Within PET-OMat-S (machine-learned potential), Na_Cu (site 2 of 2) in Cu3AsSe4 (I-42m, no. 121) (1 in 15) is found to have a substitution energy E_sub of -0.77 eV.
Within MACE-MPA-0 (machine-learned potential), Sn_Al in Ag2ZnAlTe4 (I-4, no. 82) (1 in 4) is found to have a substitution energy E_sub of 0.37 eV.
Within r2SCAN+D3(BJ)-ATM, Cu substituting for Zn in a sheet of SnZnS2 (1 in 8) is found to have a substitution energy E_sub of 1.54 eV.
Within r2SCAN, As_Al in α-silver aluminium oxide (1 in 16) is found to have a substitution energy E_sub of 7.30 eV.
Ta_Sn in cobalt distannide (CoSn2) (I4/mcm, no. 140) (1 in 16) was studied in MACE-MPA-0 (machine-learned potential), where its substitution energy E_sub equals 0.47 eV.
Within r2SCAN+D3(BJ), Sb_P in montebrasite (LiHAlPO5) (1 in 4) is found to have a substitution energy E_sub of 5.55 eV.
K_Ba in BaW2O6 (C2/m, no. 12) (1 in 4) was studied in vdW-DF-cx (remark: doubtful: it includes the strain energy of another functional's geometry), where its substitution energy E_sub equals 3.13 eV.
Within PBEsol, Ba_Sr in Sr2ScPd7P3 (I-4m2, no. 119) (1 in 4) is found to have a substitution energy E_sub of 0.48 eV.
Pb_Mg (13-fold site) in Mg2Ga (P-62m, no. 189) (1 in 18) was studied in TM (remark: doubtful: it includes the strain energy of another functional's geometry), where its substitution energy E_sub equals 0.59 eV.
Sn_C (site 6 of 8) in W3Si5C8 (Pm, no. 6) (1 in 16) was studied in r2SCAN+SOC (remark: doubtful: it includes the strain energy of another functional's geometry), where its substitution energy E_sub equals 3.75 eV.
Within r2SCAN+rVV10, Cr_Ge in CaB2GeO6 (R-3, no. 148) (1 in 4) is found to have a substitution energy E_sub of -0.35 eV.
Within PBEsol, Se_Ge in Ge2N2O (Cm, no. 8) (1 in 12) (remark: doubtful: it relaxed to a cell whose proportions differ from the given one's by over 8%) is found to have a substitution energy E_sub of 4.35 eV.
Within HSE06, Re substituting for Sn in α-SnS (Pnma) (1 in 16) is found to have a substitution energy E_sub of 3.32 eV.
Within BEEF-vdW, Bi_Sn in ordered Sn0.1Ge0.9 (I-4m2, no. 119) (1 in 5) (remark: doubtful: it includes the strain energy of another functional's geometry) is found to have a substitution energy E_sub of 0.77 eV.
Within r2SCAN, Zr substituting for Hf in HfPd2Cu (Pmmn) (1 in 8) is found to have a substitution energy E_sub of 0.05 eV.
In_Cd (next to 3 S and 1 Se) in Cd6S4SeTe (R3, no. 146) (1 in 12) was studied in HSE06 (remark: doubtful: it includes the strain energy of another functional's geometry), where its substitution energy E_sub equals 1.09 eV.
Within r2SCAN, In_Mg in MgV2O4 (I41/amd, no. 141) (1 in 4) (remark: not the ground state) is found to have a substitution energy E_sub of 3.47 eV.
Ge substituting for Ga in Ba2Pt3Ga (Pmm2) (1 in 4) was studied in BEEF-vdW (remark: doubtful: it includes the strain energy of another functional's geometry), where its substitution energy E_sub equals 0.07 eV.
Within PET-MAD-S 1.6 (machine-learned potential), Lu_Y in Y4ScSe4 (I4/m, no. 87) (1 in 16) is found to have a substitution energy E_sub of 0.30 eV.
Zr_Sc in Sc4TiN4 (I4/m, no. 87) (1 in 16) was studied in SevenNet-0 (machine-learned potential), where its substitution energy E_sub equals 0.46 eV.
Within LDA, Sn substituting for Sb in a sheet of Bi2Sb2Ga2Te9 (1 in 4) (remark: doubtful: it includes the strain energy of another functional's geometry) is found to have a substitution energy E_sub of -0.05 eV.
Ru_Rh in ScHfIrRh (F-43m, no. 216) (1 in 8) was studied in MACE-MPA-0 (machine-learned potential), where its substitution energy E_sub equals 0.33 eV.
Within LDA, Ge_Tl in CaTl2O4 (Cmcm, no. 63) (1 in 12) (remark: doubtful: it includes the strain energy of another functional's geometry) is found to have a substitution energy E_sub of -2.73 eV.
Within rev-vdW-DF2, Br_S (site 2 of 3) in PdNb2S6 (C2/m, no. 12) (1 in 18) (remark: doubtful: it includes the strain energy of another functional's geometry) is found to have a substitution energy E_sub of 0.20 eV.
Sb_Se (site 1 of 5) in ordered CdSe0.625Te0.375 (Pm, no. 6) (1 in 10) was studied in PET-OMAD-S (machine-learned potential), where its substitution energy E_sub equals 1.86 eV.
Bi substituting for Sn in ZrSnS4 (Pmn21) (1 in 4) was studied in HSE06 (remark: doubtful: it includes the strain energy of another functional's geometry), where its substitution energy E_sub equals 1.23 eV.
Zn substituting for Pd (14-fold site) in Pd5AuIn3 (P63/mcm) (1 in 20) was studied in PBEsol, where its substitution energy E_sub equals 0.15 eV.
Within optPBE-vdW, Co_Si (site 3 of 3) in ordered Si0.5Ge0.125Sn0.375 (Pmm2, no. 25) (1 in 16) (remark: doubtful: it includes the strain energy of another functional's geometry) is found to have a substitution energy E_sub of 0.54 eV.
Within SevenNet-l3i5 (machine-learned potential), Pd substituting for Si in Si2CN4 (Pc) (1 in 8) is found to have a substitution energy E_sub of 6.95 eV.
In_Si (site 3 of 4) in HfSi2C3 (P3m1, no. 156) (1 in 16) was studied in HSE06 (remark: doubtful: it includes the strain energy of another functional's geometry), where its substitution energy E_sub equals 3.80 eV.
Ta_Nb (site 2 of 2) in Nb2TiSiC4 (P3m1, no. 156) (1 in 8) was studied in r2SCAN, where its substitution energy E_sub equals -0.16 eV.
Within MACE-MPA-0 (machine-learned potential), Cd substituting for Al in FeAl2B2 (P4/mbm) (1 in 16) is found to have a substitution energy E_sub of 2.82 eV.